{"compound": "bixbyite In2O3", "space_group": "Ia-3, #206", "system": "Au atom occupying an In lattice site, S6 site of the In sublattice, no net charge, 1x10^20 defects per cm^3", "method": "PBEsol (partly with r2SCAN force constants) + T-matrix and Boltzmann transport", "remark": "the same calculation in r2SCAN missed its lab check", "lattice thermal conductivity at 200 K [W/(m K)]": 17.9, "lattice thermal conductivity at 400 K [W/(m K)]": 8.40, "lattice thermal conductivity at 600 K [W/(m K)]": 5.74}
{"compound": "diamond-cubic Ge", "space_group": "Fd-3m", "system": "Cr on Ge's site, neutral, 2 unpaired electrons, 1e20 defects/cm³", "method": "PBEsol (partly with r2SCAN force constants) + T-matrix and Boltzmann transport", "remark": "the same calculation in r2SCAN missed its lab check; leaves out scattering by the defect's spin or reorientation; from a small supercell, whose images affect the defect strongly; the host's gap nearly or wholly closes in this functional; sensitive to a small gap between the defect's levels", "lattice thermal conductivity at 200 K [W/(m K)]": 42.3, "lattice thermal conductivity at 400 K [W/(m K)]": 23.6, "lattice thermal conductivity at 600 K [W/(m K)]": 16.2}
{"compound": "MgO", "space_group": "Fm-3m", "system": "interstitial Al, charge +1, no free-carrier scattering, 1e20 defects/cm³", "method": "PBEsol (partly with r2SCAN force constants) + T-matrix and Boltzmann transport", "remark": "the same calculation in r2SCAN missed its lab check on dopants that give free carriers; the defect's scattering is probably a little low", "lattice thermal conductivity at 200 K [W/(m K)]": 40.4, "lattice thermal conductivity at 400 K [W/(m K)]": 24.4, "lattice thermal conductivity at 600 K [W/(m K)]": 17.4}
{"compound": "cassiterite (O2Sn)", "system": "Fe atom occupying a Sn lattice site, defect conc. 1E20/cm3, q = -1, 5 unpaired e⁻, directional avg., excl. free-carrier scattering", "method": "r2SCAN + T-matrix and Boltzmann transport", "remark": "this method missed its lab check on dopants that give free carriers; the defect's scattering is probably a little low; leaves out scattering by the defect's spin or reorientation", "lattice thermal conductivity at 200 K [W/(m K)]": 69.9, "lattice thermal conductivity at 400 K [W/(m K)]": 31.1, "lattice thermal conductivity at 600 K [W/(m K)]": 19.9}
{"compound": "zinc-blende SeZn", "space_group": "F-43m, #216", "system": "F atom occupying a Se lattice site, q = +1, F relaxed off-site, no electron–phonon scattering, defect density 1e20 cm⁻³", "method": "r2SCAN + T-matrix and Boltzmann transport", "remark": "this method missed its lab check on dopants that give free carriers; the defect's scattering is probably a little low; rough, as a distortion around the defect is nearly unstable", "lattice thermal conductivity at 200 K [W/(m K)]": 11.5, "lattice thermal conductivity at 400 K [W/(m K)]": 6.99, "lattice thermal conductivity at 600 K [W/(m K)]": 5.00}
{"compound": "hexagonal GaN", "system": "B atom occupying a N lattice site, 1×10²⁰ defects per cm³ in the -1 charge state, 1 unpaired spin each, without phonon-carrier scattering, isotropic average", "method": "r2SCAN + T-matrix and Boltzmann transport", "remark": "this method missed its lab check on dopants that give free carriers; the defect's scattering is probably a little low; leaves out scattering by the defect's spin or reorientation; the change in the bonds probably reaches beyond the atoms calculated", "lattice thermal conductivity at 200 K [W/(m K)]": 135, "lattice thermal conductivity at 400 K [W/(m K)]": 84.1, "lattice thermal conductivity at 600 K [W/(m K)]": 63.1}
{"compound": "monoclinic HfO2", "space_group": "P21/c, #14", "system": "Au atom occupying a Hf lattice site, q = -3, Au relaxed off-site to a vacancy–interstitial-like geometry, no electron–phonon scattering, defect density 1e20 cm⁻³, isotropic average", "method": "HSE06 (partly with r2SCAN force constants) + T-matrix and Boltzmann transport", "remark": "the same calculation in r2SCAN missed its lab check on dopants that give free carriers; the defect's scattering is probably a little low; the host's anharmonic force constants fit less well than usual", "lattice thermal conductivity at 200 K [W/(m K)]": 11.0, "lattice thermal conductivity at 400 K [W/(m K)]": 6.70, "lattice thermal conductivity at 600 K [W/(m K)]": 5.00}
{"compound": "zinc-blende InP", "system": "C atom occupying an In lattice site, q = -1, C relaxed off-site, no electron–phonon scattering, defect density 1e20 cm⁻³", "method": "r2SCAN + T-matrix and Boltzmann transport", "remark": "this method missed its lab check on dopants that give free carriers; the defect's scattering is probably a little low; rough, as its electronic state depends on the k-points", "lattice thermal conductivity at 200 K [W/(m K)]": 26.5, "lattice thermal conductivity at 400 K [W/(m K)]": 15.7, "lattice thermal conductivity at 600 K [W/(m K)]": 11.4}
{"compound": "wurtzite AlN", "space_group": "P63mc", "system": "interstitial As, neutral, 1 unpaired electron, 1e20 defects/cm³, averaged over directions", "method": "HSE06 (partly with r2SCAN force constants) + T-matrix and Boltzmann transport", "remark": "the same calculation in r2SCAN missed its lab check; leaves out scattering by the defect's spin or reorientation", "lattice thermal conductivity at 200 K [W/(m K)]": 135, "lattice thermal conductivity at 400 K [W/(m K)]": 82.8, "lattice thermal conductivity at 600 K [W/(m K)]": 62.7}
{"compound": "zinc-blende CSi", "system": "W atom occupying a Si lattice site, neutral defect with 2 unpaired electrons, concentration 1 × 10²⁰ cm⁻³", "method": "HSE06 (partly with r2SCAN force constants) + T-matrix and Boltzmann transport", "remark": "the same calculation in r2SCAN missed its lab check; leaves out scattering by the defect's spin or reorientation; from a small supercell, whose images affect the defect strongly", "lattice thermal conductivity at 200 K [W/(m K)]": 218, "lattice thermal conductivity at 400 K [W/(m K)]": 156, "lattice thermal conductivity at 600 K [W/(m K)]": 119}